First-principles data

Crystal & Symmetry & System & lab value & Functional & Remark & Result \\
\hline
HfTiPd2 & I4/mmm & - & - & r2SCAN & - & magnetic moment 0.00 μB per atom \\
PtTlSb & F-43m & - & - & r2SCAN+rVV10 & - & shear modulus 18 GPa; Young's modulus 52 GPa \\
TaPaC$_2$ & No. 62 & (102) face & - & r2SCAN & - & surface energy 2.49 J/m² \\
AuNb$_2$TaC$_2$S & No. 160 & - & - & r2SCAN & - & formation energy -0.71 eV per atom \\
Sc$_{15}$PtGe$_8$Se$_{32}$ & No. 12 & - & - & r2SCANh & - & formation energy -1.34 eV per atom \\
V3Ga2N2 & P-6m2 & - & - & r2SCAN & - & shear modulus 102 GPa; Young's modulus 250 GPa \\
Ti2P3 & P63/mmc & - & - & r2SCAN & - & magnetic moment 0.00 μB per atom \\
scandium(III) selenide & No. 206 & - & - & r2SCAN+rVV10 & - & volume 24.4 Å³ per atom \\
molybdenum trioxide & No. 176 & (21-30) face & - & r2SCAN+U+rVV10 & - & surface energy 0.46 J/m² \\
Sc$_2$LiRbO$_4$ & No. 194 & - & - & HSE06 & - & computed band gap 5.22 eV \\
AlSc$_4$N$_3$ & No. 59 & (011) face & - & r2SCAN & - & surface energy 1.42 J/m² \\
cobalt mononitride & No. 131 & - & - & r2SCAN & - & largest atomic moment 1.57 μB; magnetisation 1.20 T; size of the spin polarisation at Fermi level 84 %; lead of parallel spins over the best other order 5 meV per magnetic atom \\
Mg2RuCl6 & C2/m & - & - & r2SCANh & - & volume 22.4 Å³ per atom \\
TlSe$_2$ & No. 140 & - & - & r2SCAN+rVV10 & - & density 7.41 g/cm³; cohesive energy 2.79 eV/atom; states at Fermi level 0.75 per eV per atom \\
K16Cd8OTe15 & P-1 & (001) surface & - & r2SCAN & - & adsorption energy of whole H2 in r2SCAN -0.12 eV \\
β-gallium oxide & - & - & density = 5.96 g/cm³ (β), cohesive energy = 4.94 eV per atom (heats of formation) & r2SCAN & - & density 5.90 g/cm³; energy above competing phases -333 meV/atom; cohesive energy 4.88 eV/atom \\
Hf$_2$N$_2$Po & No. 14 & - & - & r2SCAN & - & formation energy -1.49 eV per atom \\
Nb3Se2S4 & P42/n & - & - & PBEsol & - & volume 20.7 Å³ per atom \\
Hf3GeO8 & I-42m & (001) surface & - & r2SCAN & - & surface energy 1.38 J/m² \\
Ca2Y2Hf4N7 & P-3m1 & - & - & r2SCAN & the magnetic order is undecided & largest atomic moment 0.26 μB; magnetisation 0.02 T; size of the spin polarisation at Fermi level 47 %; lead of parallel spins over the best other order 0.0 meV per magnetic atom \\
CdLaPSe & No. 164 & - & - & r2SCAN+rVV10 & - & volume 27.7 Å³ per atom \\
Bi$_2$Sr$_2$O$_2$S$_3$ & No. 12 & Na substitutional on Sr & - & derived from HSE06 and from a hydrogen-like model (on r2SCAN's band mass) & - & distance of the dopant's acceptor level from the nearer band edge 0.01 eV \\
ZrFe4P2 & P42/mnm & - & - & r2SCAN & - & formation energy -0.62 eV per atom \\
Al$_2$Cu$_2$SeS$_3$ & No. 5 & - & - & the study of doping limits (r2SCAN, against HSE06's band edges) & - & n-type doping limit below the conduction-band bottom 1.32 eV; p-type doping limit above the valence-band top -0.10 eV \\